Computed values

HSE06 on r2SCAN geometries run on cubic GaSb (gallium antimonide) in F-43m, P substituting for Sb at the (111) coherent twin boundary, twinned by rotation, not reflection, net charge 0 (remark: not checked against measurements) finished: E_seg at the site nearest the fault plane, negative for binding = 0.018 eV, E_seg at the most stable site near the fault, negative for binding = 0.001 eV
r2SCAN+rVV10 run on amorphous silicon oxycarbide with 9% C and no H (modelled as Si42C10O64), reaction Si-O + HF → Si-F + H-O of one molecule with one Si-O bond, at one 1.63 Å bond picked as typical, with the attacked Si bonded to 4 O, and the leaving O to 2 Si at an angle of 134° to the bond, before the molecule comes (remark: the glass is a bond-switching model) finished: net Bader charge of the silicon atom under attack = 3.26 e, leaving O Bader charge = -1.63 e
r2SCAN+rVV10 run on bare TiN(100), reaction Si(nPr)Cl3 → SiC3H7Cl2* + Cl* (Si(nPr)Cl3 = trichloro(propyl)silane), 1.16 nm² cell (remark: its electronic state is in doubt) finished: Si–Cl separation at the saddle point for the bond that breaks = 2.17 Å, lower limit of the transition-state imaginary frequency = 133 cm⁻¹
PBE0-D3(BJ)//ωB97X-D3(BJ) run on gas-phase DEA reaction GeF2Cl + e⁻ → GeFCl + F⁻ (remark: not checked against measurements) finished: thermodynamic energy threshold E_thr at 0 K = -0.20 eV
r2SCAN+rVV10 run on a shorted capacitor of tetragonal (P4mm) KNbO3 (001) between Rh(001) electrodes, 17 cation planes thick, ending in KO, fcc Rh strained to fit the film, abrupt single-domain model (remark: not checked against measurements) finished: minimum principal strain of the electrode matched to the film (tensile positive) = 4.6 %, maximum in-plane principal strain applied to the electrode to match the film (positive for tension) = 4.6 %
r2SCAN run on hexagonal HfOsGe in P-62m finished: lattice constant a = 6.689 Å, lattice parameter c = 3.784 Å
r2SCAN run on amorphous In-Ga-Zn oxide (In:Ga:Zn = 3:2:1), Ga atom (bonded to 4 O; 2.59 Å from the defect) at interstitial H (charge +1; as a hydroxyl; nearest metals In at 2.6 Å, Ga at 2.6 Å, In at 2.8 Å, In at 3.1 Å and In at 3.1 Å) (remark: such values missed their lab check; a learned potential made the glass; includes a lasting rearrangement of the glass) finished: gallium-71 quadrupolar coupling C_Q = 18.5 MHz, electric-field-gradient (EFG) asymmetry η = 0.35
B3LYP-D4/C-PCM run on first intermediate in the aqueous cleavage of the Si-N bond of Si(NH2)-NH at a corner of the cage Si4(NH)6, whose other corners bear H (a cluster model of silicon nitride) by HF2⁻, 3 further explicit waters, etchant at 1 mol/L, associative path; at this point: adduct finished: internuclear distance of the scissile Si–N bond to the leaving group = 1.758 Å, d(Si–F) of the new bond = 1.718 Å, angle subtended at the central atom by the added group and the leaving group = 94 deg
PBE0-D3(BJ)/SMD//B3LYP-D4 with no outer waters run on aqueous conversion of [TiO(H3SiO4)2(H2O)3] (distorted octahedral, singlet, ligand bound by 2 O, protonated at O ×6) to [Ti(H3SiO4)2(OH)2(H2O)] (trigonal bipyramidal, singlet, ligand bound by 2 O, protonated at O ×6), balanced by liquid water; ligand, in any protonation state: silicate (remark: not checked against measurements) finished: standard Gibbs energy difference (products − reactants) at 25 °C = -20.1 kJ/mol
r2SCAN+rVV10 run on (2×1)-reconstructed Ge(100) surface with one OH/H pair on every dimer and all OH on the same side of the row, etch step (*Ge)2(*GeH)Ge(OH) + HCl(g) → (*Ge)2(*GeH)GeCl + H2O(g) (HCl replacing OH), at the Ge that starts bonded to O at 1.80, Ge at 2.44, Ge at 2.45 and Ge at 2.52 Å, whose 1.80 Å bond breaks, 1.28 nm² cell finished: dipole moment change Δμ_z per cell (z pointing out of the surface, after minus before the step, any volatile product removed) = -0.21 e Å
HSE06 on r2SCAN geometries run on amorphous phase of InGaZnO4 (3 K/ps quench), In atom (bonded to 5 O at 2.04 to 2.40 Å), defect-free quenched configuration #4 (remark: such values missed their lab check, which had only other elements; a learned potential made the glass) finished: C_Q(¹¹⁵In) = -206 MHz
HSE06 on r2SCAN+rVV10 geometries run on Al-doped tetragonal (P42/nmc) ZrO2 with Al on 6.25% of cation sites and compensating vacancies on 1.56% of O sites, zero external stress, random alloy modelled by one Zr30Al2O63 SQS (remark: not checked against measurements) finished: ΔE_HOMO relative to the polar Pca2_1 phase, aligned at the anions = -0.12 eV, conduction-band-minimum shift from the polar Pca21 phase's value, anion-aligned = 0.15 eV
ωB97X-D3(BJ) run on gaseous GeMeBr3, name: tribromo(methyl)germane finished: Ge–C distance = 1.926 Å, Ge–Br interatomic distance (central atom to ligand) = 2.279 Å, ∠Br–Ge–Br = 108 deg, θ_Br-Ge-C = 111 deg
ωB97M-V//ωB97X-D3(BJ) run on gaseous TiCl3(acac), name: (acetylacetonato)trichlorotitanium (remark: not checked against measurements; far from the other functionals) finished: adiabatic electron affinity (AEA) = 2.56 eV, vertical photodetachment energy of the anion = 3.06 eV
r2SCAN run on layered hexagonal Ga0.75Sc0.25N doped with 4.17 cat% B, held flat, zero external stress, random alloy modelled by one Ga34Sc12B2N48 SQS (remark: not checked against measurements) finished: a = 3.363 Å, lattice constant c = 4.716 Å
r2SCAN run on Ga2O3 in the amorphous phase, Ga atom (bonded to 4 O at 1.82 to 1.87 Å) (the 3rd highest in coupling of 3 such), defect-free quenched configuration #2 (remark: such values missed their lab check; a learned potential made the glass) finished: gallium-71 quadrupolar coupling C_Q = -16.1 MHz, electric-field-gradient (EFG) asymmetry η = 0.81
HSE06//r2SCAN+rVV10 run on 4H-SiC(0001), with one OH on each top Si atom, after replacing 6.1 OH per nm² by F, removal of one surface atom as SiF4(g), 0.98 nm² cell (remark: not checked against measurements; an upper bound; on the hexagonally stacked one of this polytype's two terraces; the starting surface has a lower form) finished: minimum removal energy over the sites sampled, any ligands coming from the surface = 8.84 eV
r2SCAN run on amorphous phase of In-Ga-Zn-O with 4:1:1 cation stoichiometry, Ga atom (bonded to 5 O; 3.87 Å from the defect) at an O vacancy holding one H (charge -1; as H on metal; the missing O was bonded to 3 In and 1 Ga; nearest metals In at 1.6 Å, In at 1.7 Å, In at 2.5 Å, In at 3.3 Å and In at 3.4 Å) (remark: not checked against measurements; a learned potential made the glass; it may ionize in a larger cell; metals trap two of the electrons, and in HSE06 such forms are almost never as stable as charge +1; without the cell's charged background, about 0.2 eV higher per unit of positive charge; with the core hole its sign may differ) finished: initial-state Ga 1s binding energy relative to the average for gallium in the defect-free film = -0.28 eV, Ga 1s BE shift (initial state only, same atom, defective minus pristine) = -0.20 eV
rev-vdW-DF2 run on the reaction Ir(MeCp)* → Ir(cyclo[C(CH2)CHCHCHCH])* + H* on Ir(211) (remark: this method missed its lab check) finished: transition-state energy relative to the adsorbed reactant = 0.59 eV
r2SCAN + spin-orbit coupling run on tetragonal Pt3Sb in I4/mmm, r²SCAN geometry finished: ρλ along the a axis at constant λ = 44.3 ×10⁻¹⁶ Ω m², (ρ₀λ)_c, constant mean free path = 155 ×10⁻¹⁶ Ω m², constant-mean-free-path ρλ (harmonic mean over the three principal axes) = 58.1 ×10⁻¹⁶ Ω m²
r2SCAN run on cubic Al (aluminum) in Fm-3m, uniaxial strain ε_zz, z ⊥ (111), ε_xx = ε_yy = ε_xy = 0 (remark: past the first instability in r2SCAN) finished: bond length d of the most stretched Al–Al pair at a tensile strain of 18% = 3.167 Å, bond length d of the most stretched Al–Al pair at a tensile strain of 21% = 3.227 Å, bond length d of the most stretched Al–Al pair at a tensile strain of 24% = 3.287 Å, bond length d of the most stretched Al–Al pair at a tensile strain of 27% = 3.347 Å
HSE06+rVV10 on r2SCAN+rVV10 geometries run on lone Cr atom on free-standing graphene with a single C vacancy, strained by +2% biaxially (remark: not checked against measurements) finished: cross-layer diffusion barrier starting at the landing site = 2.59 eV
r2SCAN run on wurtzite AlN with 16.7% Zn and 16.7% Hf on the cation sublattice, (0001) monodomain film, in-plane biaxial strain +3%, a single quasi-random Al32Zn8Hf8N48 configuration (remark: not checked against measurements) finished: piezoelectric coefficient e33 = 2.95 C m⁻², piezoelectric coefficient e31 = -0.44 C m⁻², piezoelectric coefficient e15 = -0.09 C m⁻², clamped-film piezoelectric coefficient e31,f = -2.14 C m⁻²
PBE0-D3(BJ)/SMD//B3LYP-D4 with no outer waters run on the aqueous conversion of [Ce(C2H4NO2)2(H2O)5]⁺ (tricapped trigonal prismatic, doublet, ligand bound by 2 amine N and 2 carboxyl O) to [Ce(C2H4NO2)2(H2O)4]⁺ (square antiprismatic, doublet, ligand bound by 2 amine N and 2 carboxyl O), balanced by liquid water; ligand, in any protonation state: glycinate (remark: not checked against measurements) finished: standard Gibbs energy difference (products − reactants) at 25 °C = -12.1 kJ/mol
r2SCAN on r2SCAN+rVV10 geometries run on slab model of the orthorhombic Pca21 ZrO2 (001) surface (free-standing, 6 cation layers), Si-doped in the outermost cation plane of the positive polar face, 1 Zr replaced per 1×2 cell of 53 Å², 2 OH⁻ per cell added to that face and 2 H⁺ to the negative face, polar axis c (remark: not checked against measurements) finished: solution energy with α-cristobalite consumed and monoclinic ZrO2 released = 0.167 eV per Si
LDA run on B4 AlN with 4.17% cation deficiency and 4.17% nitrogen deficiency in the form of charge-compensating vacancies, mechanically free, Al46N46 cell, homogeneous polarity inversion along the layered hexagonal pathway finished: spontaneous polarization P_s (half the switched charge along c) = 116.6 μC/cm2
r2SCAN run on amorphous phase of In-Ga-Zn-O with 1:3:2 cation stoichiometry, O atom (bonded to 1 In, 1 Ga and 2 Zn; 3.70 Å from the defect) at interstitial H (charge -1; as a hydroxyl; nearest metals Zn at 2.5 Å, In at 2.7 Å, Ga at 2.8 Å, In at 2.8 Å and In at 3.0 Å) (remark: not checked against measurements; a learned potential made the glass; metals trap two of the electrons, and in HSE06 such forms are almost never as stable as charge +1; includes a lasting rearrangement of the glass; without the cell's charged background, about 0.2 eV higher per unit of positive charge; with the core hole its sign may differ) finished: initial-state O 1s binding energy relative to the average for oxygen in the defect-free film = 0.23 eV, O 1s BE shift (initial state only, same atom, defective minus pristine) = 0.16 eV
r2SCAN run on Mo/Si-terminated A15 Mo3Si(100) with a flat, clean surface, slab supercell with a 95 Å² surface area per side finished: percentage change in the first interlayer spacing on relaxation = -28.2 %
ωB97M-V//ωB97X-D3(BJ) run on gas-phase dissociation BMe2I⁻ → BMe2⁻ + I (remark: not checked against measurements; the ion is at best metastable) finished: D(0 K) = 3.58 eV
r2SCAN + transition-state theory with a kT/h prefactor run on an O vacancy near the interface of SiO2 on Si(001), 0.0 Å into the Si from interface 1, total charge 0, reaction: Si-Si + H2 → Si-H + H-Si (remark: one path at one site in one model; the reactants have a lower arrangement; not checked against measurements) finished: decadic logarithm of the forward rate constant in 1/s, corrected for zero-point energy, at 125 °C = -3.9, decadic logarithm of the forward rate constant in 1/s, corrected for zero-point energy, at 400 °C = 3.2
ωB97X-D3(BJ) run on the product complex of the gas-phase protolysis Sc(N(CH3)2)3 + HCl → Sc(N(CH3)2)2Cl + HN(CH3)2, singlet finished: separation of the hydrogen and nitrogen atoms between which the reaction forms a bond = 1.02 Å, H–N Mayer BO (bond made in the reaction) = 0.94
LAK on r2SCAN geometries run on 4H-SiC (P63mc) with Te on 2.78% of the C sites (1.3×10²¹ cm⁻³), periodic array of neutral dopants, site beside 4 Si (hexagonal), at the undoped r2SCAN lattice, site symmetry m, no spin-orbit coupling (remark: not checked against measurements; another form is close in energy, and other methods may prefer it; the valence band edge is ill-defined) finished: shift on doping of the fourth-lowest level into which the valence band edge splits = 0.562 eV, spectral weight of the fourth-lowest level into which the valence band edge splits = 19 %